{"compound": "BaRh2Sn", "space_group": "R-3m", "method": "r2SCAN", "computed VBM–CBM gap [eV]": 0.00}